Calculated properties

Within DFT-PBEsol, a Fe atom occupying a C lattice site (FeC) in 3C-SiC (F-43m) (q = +2, 2 unpaired spins, Fe relaxed into an interstitial-vacancy-like geometry) (remark: from a small supercell, whose images affect the defect strongly; rough, as it relaxed to another structure than r2SCAN's; that move may be an artifact of one k-point; rough, as its distortion may be an artifact of one k-point; sensitive to a small gap between the defect's levels) is found to have a stretching constant k(Fe–Si) for the 7th nearest Si among atoms neighboring Fe or its starting site of -1.4 eV/Å².